DFT results

Q: What does DFT-r2SCAN give for In2 N3 Sc1(10-10) surface (P-3m1) (film thickness 11.3 Å)?
A: The WF is 5.13 eV.

Q: What does HISS give for Al2 Ba1 Pd1 Pt1(110) surface (Cmme) (film thickness 4.5 Å)?
A: The WF is 2.43 eV.

Task: estimate the N12-SX result for the (100) surface of Au3InSb2 (I4/mmm) (7.9 Å film).
Answer: WF 4.50 eV

Task: estimate the DFT-HSE06 result for S4 Sc1 Y4(101) surface (I4/m) (film thickness 9.1 Å).
Answer: WF 2.85 eV

Q: What does DFT-r2SCAN give for a thin film exposing the (110) face of Ca1 Ir1 Y1 (ca. 7 Å thick, outermost calcium exchanged for magnesium)?
A: The WF is 3.39 eV.

Task: estimate the DFT-PBEsol result for Ge1 Ti2(101) surface (P4/nmm) (film thickness 9.7 Å).
Answer: WF 3.17 eV

Task: estimate the r2SCAN+SOC result for ordered Ge0.5Si0.5C(100) surface (Ama2) (film thickness 10.6 Å).
Answer: WF 4.95 eV

Q: What does SG4 give for Sn4 Zn1(110) surface (Ccce) (film thickness 11.3 Å)?
A: The WF is 4.03 eV.

Task: estimate the DFT-r2SCAN result for Ba2 Bi2 In3(100) surface (C2/m) (film thickness 11.5 Å).
Answer: WF 3.27 eV

Q: What does rVV10 give for a 2D slab of S8 Sn3 Ta1 (C2/m) (1L)?
A: The WF is 5.73 eV.

Task: estimate the rev-vdW-DF2 result for the (110) surface of Hf5Te4 (I4/m) (22.5 Å film).
Answer: WF 3.68 eV

Task: estimate the BEEF-vdW result for the (101) surface of Ti5AlSb2 (I4/mcm) (11.5 Å film).
Answer: WF 4.03 eV

Task: estimate the DFT-r2SCAN result for Mo1 Ti4(010) surface (P21/m) (film thickness 4.4 Å).
Answer: WF 3.87 eV

Task: estimate the DFT-r2SCAN result for Mg1 Pt1 Sc1(001) surface (Pnma) (film thickness 8.3 Å).
Answer: WF 3.39 eV

Task: estimate the BLYP result for a thin film exposing the (10-10) face of Al1 Au5 (~13 Å thick ({11-20} of the parent hexagonal lattice)) (remark: doubtful).
Answer: WF 4.70 eV

Task: estimate the rev-vdW-DF2 result for O2 Pd1 Rh1(10-10) surface (R-3m) (film thickness 5.2 Å).
Answer: WF 5.33 eV